First-principles data

* gaseous MoCl(CO)2⁺, triplet, cation of: dicarbonylchloromolybdenum: ωB97X-D3(BJ) (remark: a ground state's spin is unsure) r(Mo-Cl) 2.190 Å, distance between the central Mo atom and a coordinating C atom 2.011 Å, angle between two Mo–C bonds 89 degrees, bond angle ∠(C–Mo–Cl) 98 degrees
* the reactant complex of the gas-phase ligand exchange MoO2Cl2 + Al(CH3)3 → MoO2(CH3)Cl + Al(CH3)2Cl, singlet: ωB97X-D3(BJ) distance between the Mo and Cl atoms whose bond is broken in the reaction 2.26 Å, Mo-Cl Mayer bond order (bond broken by the reaction) 1.08, distance between the Al and C atoms whose bond is broken in the reaction 2.06 Å, Al-C Mayer bond order (bond broken by the reaction) 0.66, separation of the molybdenum and carbon atoms between which the reaction forms a bond 2.58 Å, Mayer bond index of the Mo-C bond that the reaction creates 0.45